{"compound": "orthorhombic TaMoN₂", "space_group": "Pmm2", "system": "Pmm2 order with 33% unlike pairs", "method": "BEEF-vdW", "remark": "doubtful: it includes the strain energy of another functional's geometry", "E_rel (reference: Pmm2 ordering, 17% unlike pairs) [meV per atom]": 0.011}